Simulation summary

PBEsol gives the (11-20) surface of In2PSb (R3m) (8.8 Å film) an electron affinity of 3.95 eV.
PBE predicts that the (010) facet of VNbO5 (Cm) (3.7 Å film) has an electron affinity of 4.38 eV.
r²SCAN gives the (10-10) facet of CdZn2Mg3O6 (P31m) (14.9 Å film) an electron affinity of 3.93 eV.
r²SCAN predicts that the (001) facet of SiGe (C2/c) (13.9 Å film, hydrogen-capped) has an electron affinity of 3.68 eV.
PBEsol predicts that the (010) facet of RbKCs2S6 (Cm) (7.6 Å film) has an electron affinity of 2.71 eV.
PBE+D3(BJ) gives a freestanding sheet of Bi2SSeTe (R3m) (1 layer) (remark: doubtful) an electron affinity of 4.90 eV.
PBE predicts that the (11-20) facet of hexagonal InN (3.6 Å film) has an electron affinity of 4.38 eV. In the lab, InN (P63mc) shows an electron affinity of 5.7 eV.
PBEsol gives the (10-10) surface of Rb2SnF6 (P-3m1) (21.4 Å film) an electron affinity of 2.28 eV.
PBE+D3(BJ) gives a freestanding sheet of GaInSSe (R3m) (3 layers) (remark: doubtful) an electron affinity of 4.74 eV.
PBE gives the (100) facet of Si2CN4 (Aea2) (5.5 Å film) an electron affinity of 2.87 eV.
r²SCAN gives a (110) slab of HgTe (about 7 Å thick, with Se for the outermost Te) an electron affinity of 4.94 eV.
vdW-DF-C09 predicts that the (110) surface of AlSb (F-43m) (6.5 Å film) has an electron affinity of 4.75 eV. Experimentally, the (110) surface of AlSb (F-43m) has an electron affinity of 3.6 eV (single crystal, (110) face, 300 K).